| Compound | Symmetry | Theory | Calculated E_gap [eV] |
|---|---|---|---|
| 1T'''-moly disulfide | P31m | r²SCAN+D4 | 0.50 |